Calculated properties

ZrTa2C (Cmmm) by HSE03 => calculated band-gap energy 0.0 eV
MnPd4Ti3 (P4/mmm), -2.4% equibiaxial strain in (001) by r2SCAN meta-GGA => lattice strain perpendicular to the (001) planes 3.698 %
Cu2S3Se3V2 (Pm), uniaxial [001] strain of +1.5% by r2SCAN+D3(BJ) => unit cell dimension a 6.523 Å, lattice constant b 3.276 Å, c 9.011 Å, mass density 5.231 g/cm3, average nearest-neighbor distance 2.360 Å, longest S–X distance (X = first-shell neighbor) 2.411 Å
GePt3Sc (P4mm) by OFR2 => formation enthalpy -0.8 eV atom⁻¹